Calculated properties

Crystal & System & Functional & Remark & Integrated IR absorption intensity per cell, summed over both in-plane polarisations [km/mol] \\
\hline
α-cristobalite SiO2(101) with 4.9 single silanols per nm² & band of the Si-O stretch of OH bonded to Si (mixed with the bend of OH bonded to Si; motion of the slab's own bonds; 10 modes per cell) at the reacting site before the step O-H* + MoOCl4 → O-MoOCl3* + HCl, 1.6 nm² cell & DFT-PBEsol & not checked against measurements; rough, from few k-points & 1200 \\